First-principles data

We ran SOGGA11 on trilead tetraoxide (Pbam, No. 55) (+1% [100] uniaxial strain, lateral dimensions fixed) and found that its average electron effective mass is 0.57 m0.
We ran GGA-PBEsol on copper(I) perrhenate (I4_1cd, No. 110) and found that its E_form is -1.32 eV/atom.
When K4CuAgSbBi (Cm) (+1.5% uniaxial strain along [001], other dimensions held) is calculated with PET-OMAD-S (machine-learned potential), the E_strain is 0.593 meV per atom and the σ_uniaxial (tensile > 0) is 0.378 GPa.
When PbCd2S3 (P3m1) is calculated with DD-PBE0, the calculated minimum direct band gap is 2.477 eV.
We ran r²SCAN on UCo2Si2 (Fmmm, No. 69) (ε_biax = +1% in the (001) plane) and found that its magnetic moment per atom is 0.29 Bohr magnetons per atom.
We ran r²SCAN on Sc2IrAgAl4 (Amm2, No. 38) and found that its N(E) within ~0.2 eV of E_F is 0.403 states/eV per atom.
We ran GGA-PBEsol on tantalum diarsenide (C2/m, No. 12) (ε_biax = +2% in the (001) plane) and found that its E_strain is 13.15 meV per atom and its mean biaxial stress (tension positive) is 5.758 GPa.
We ran rev-vdW-DF2 on Hf2Sn3S4Se6 (P3m1) (+0.75% biaxial strain in the (0001) plane) and found that its calculated minimum direct band gap is 0.939 eV.
We ran vdW-DF on SnTiPtSe6 (P-31c, No. 163) (remark: doubtful: it includes the strain energy of another functional's geometry) and found that its relative energy vs. P312 ordering is -1.194 meV per atom.
We ran GGA-PBEsol on double perovskite strontium aluminum niobate (ε_biax = +1.5% in the (001) plane) (remark: doubtful) and found that its directional harmonic mean hole mass ⟨1/m_h*⟩⁻¹ is 1.163 m0.
When Ta2Mn2FeAl (Cmcm) is calculated with HISS, the calculated E_gap is 0.00 eV.
We ran HSE on Sc6N (P-31m, No. 162) and found that its calculated E_gap is 0.00 eV.
When AsS2 (C2/m) is calculated with r²SCAN+D3(BJ), the V/N is 22.9 Å³ per atom.
We ran MS-PBEl on Mo3Si4C7 (R3m, No. 160) (remark: doubtful: it includes the strain energy of another functional's geometry) and found that its E_form is 0.19 eV/atom.
We ran DD-r²SCANH on AgC5N6H3 (P2_1/c, No. 14) (-1.2% uniaxial strain parallel to [001]) and found that its calculated minimum direct band gap is 4.277 eV.
We ran HSE on Lu9Al3SO2 (P-3m1) and found that its E_form is -1.10 eV/atom.
We ran revPBE0 on GeSSe (P6_3mc, No. 186) and found that its calculated minimum direct band gap is 1.908 eV.
When Ca3YNP2 (Immm) (-1.5% uniaxial strain along [001]) is calculated with PET-OMat-S+D3(BJ) (machine-learned potential), the V/N is 21.4 Å³ per atom.
We ran HLE17 on As2S2Se (R3m, No. 160) (ε_biax = +1% in the (0001) plane) and found that its directional harmonic mean hole mass ⟨1/m_h*⟩⁻¹ is 0.627 m0.
We ran GGA-PBEsol on δ′-dititanium nitride and found that its N(E) within ~0.2 eV of E_F is 0.418 states/eV per atom.
When copper zinc tin sulphide (Pmn2_1, No. 31) (+2.4% equibiaxial strain in (010), other strain components zero) is calculated with SevenNet-l3i5 (machine-learned potential), the E_strain is 10.40 meV per atom and the mean biaxial stress (tension positive) is 3.236 GPa.
When BeHg5Te6 (P3m1, No. 156) is calculated with PET-OMat-S (machine-learned potential), the elastic constant C44 is 12.73 GPa, the Hill-averaged Poisson ratio is 0.332, the isotropic aggregate V_P is 2.728 km/s, the polycrystalline shear wave velocity is 1.367 km/s and the θ_D from elastic constants is 140.2 K.
We ran PET-OMat-S (machine-learned potential) on CaIr2In7 (I4/mmm, No. 139) and found that its K_0 is 65 GPa.
When TaSi3C4 (Amm2, No. 38) is calculated with r²SCAN, the V/N is 11.4 Å³ per atom.